Simulation summary

PBE gives Hf$_{6}$CoBi$_{2}$ (space group #189) a density of states within about 0.2 eV of the Fermi energy of 0.644 states/eV per atom.